Calculations on Mg3GeSe4 in R3m with HSE06 yield a calculated minimum direct band gap of 0.36 eV.
With r2SCAN, of the electrons alone, at long wavelengths, we obtain for AlPaTiO6 in P312 an index of refraction (n) of 2.262 and a n$_{max}$ − n$_{min}$ of 0.028.